According to DFT (r2SCAN), Zr2NbB6 [R-3m, rhombohedral] has a cell volume per atom of 9.9 Å³/atom.